DFT results

Formula & Theory & Remark & Activation barrier from the adsorbed reactant [eV] \\
\hline
CH2C* → CH2* + C* on Ru(0001) & optB88-vdW//rev-vdW-DF2 & the same calculation in rev-vdW-DF2 missed its lab check & 1.51 \\
CH3(a) → CH2(a) + H(a) on the Mo(110) facet & optB88-vdW//rev-vdW-DF2 & the same calculation in rev-vdW-DF2 missed its lab check & 0.69 \\
cyclo[C(CF3)CHC(CF3)OSiHO]* → cyclo[C(CF3)CHC(CF3)OSiO]* + H* on Rh(111) & optB88-vdW//rev-vdW-DF2 & the same calculation in rev-vdW-DF2 missed its lab check & 0.42 \\